Computed values

Q: What does r2SCAN give for Al2CuS4 in Fd-3m?
A: The 555 nm reflectivity contrast between light polarizations is 0 points.